Computed values

Crystal	Symmetry	Case	Functional	Rigidity modulus [GPa]	Young's modulus [GPa]	expt.
Mo<sub>3</sub>B	P6<sub>3</sub>22, no. 182	-	r²SCAN	112	294	-
Mg<sub>3</sub>LuTlS<sub>5</sub>	P2<sub>1</sub>/m, no. 11	-	r2SCAN+rVV10	40	99	-
corundum-type In<sub>2</sub>S<sub>3</sub>	-	-	r²SCAN	28	74	-
Au7P10I	P-62m	-	r²SCAN	40	105	-
Sb<sub>2</sub>C<sub>6</sub>AsF<sub>9</sub>	P1, no. 1	-	r2SCAN+rVV10	33	82	-
Zr<sub>3</sub>O<sub>4</sub>S<sub>2</sub>	I4/mmm, no. 139	-	PBE	95.8	245	-
spodumene (AlLiSi<sub>2</sub>O<sub>6</sub>)	-	no spin	r²SCAN	85	215	AlLiSi2O6 (keatite type, P41212): Young's modulus 118 GPa (ceramic); AlLiSi2O6 (spodumene, C2/c): shear modulus 72 GPa (single crystal, 298 K, isotropic aggregate value)
Al<sub>2</sub>Si<sub>2</sub>O<sub>7</sub>	P-1, no. 2	-	r²SCAN	89.1	224	-
Al<sub>3</sub>AgNi<sub>2</sub>Lu<sub>3</sub>	P-62m, no. 189	no spin	r²SCAN	35	94	-
SnAuTa<sub>6</sub>	Pm-3, no. 200	-	PBE	35	98	-
NiGd<sub>2</sub>Sb<sub>2</sub>	P6<sub>3</sub>mc, no. 186	-	r²SCAN	41	104	-
NbO<sub>2</sub>	P2<sub>1</sub>/c, no. 14	-	r²SCAN	87	232	NbO2 (tetragonal, I41/a): shear modulus 97.19 GPa (296 K, Hill average from single-crystal constants, ultrasonic pulse)